Calculated properties

| Formula | Symmetry | System | Functional | Best-to-worst-axis S²σ ratio at 600 K from AMSET, at the hole concentration that maximises the best-axis S²σ | Maximum p-type thermoelectric figure of merit at 600 K (assumed κL) | Valence-band deformation potential [eV] | ε∞ used in AMSET | Total (electronic + ionic) dielectric constant passed to AMSET | Effective POP energy [meV] |
|---|---|---|---|---|---|---|---|---|---|
| AgMg2GaS4 | No. 121 | temperature: 600, carriers: holes, doping: 19 | DFT-r2SCAN | 3.1 | 0.23 | 0.8 | 4.8 | 7.3 | 45 |
| Al2GeS | No. 122 | temperature: 600, carriers: holes, doping: 19 | DFT-r2SCAN | 1.4 | 1.08 | 0.8 | 8.9 | 12.2 | 47 |